DFT results

| formula | space group | system | method | remark | average DOS within approximately ±0.2 eV of the Fermi level [states/eV per atom] |
|---|---|---|---|---|---|
| InGaNSb(11$\bar{2}$0) | R3m, rhombohedral | film 5.8 angstroms in thickness | DFT-PBEsol | doubtful | 0.143 |
| SrAuSi3 | I4mm | (100) surface, 8.8 Å film | DFT-r2SCAN | doubtful | 0.263 |